PtTi in C2/m, monoclinic
functional: DFT-PBEsol
average DOS within approximately ±0.4 eV of the Fermi level: 1.032 states/eV per atom
total-energy difference E − E_P213: -65.04 meV atom⁻¹